First-principles data

formula, space group, system, functional, remark, result
trigonal ordered PtS0.6SeTe0.4, P3m1, -2% equibiaxial strain in (0001), HSE06+D3(BJ), doubtful: it relaxed to a cell whose proportions differ from the given one's by over 8%, V/N 19.2 Å³/atom
tetragonal CaMg2Hg2, I4/mmm, -, DFT-LDA, without LO-TO splitting, highest phonon wavenumber at q = 0 (without LO–TO splitting) 314 cm-1